First-principles data

crystal	space group	theory	ρ × λ (worst axis) [×10⁻¹⁶ Ω m²]
BZr$_2$	C2/m	r²SCAN	48.0